Simulation summary

Ca2Cu3Ge [P63/mmc] by HSE -> electronic DOS in a window of about ±0.4 eV centered on the Fermi energy 0.338 states/eV per atom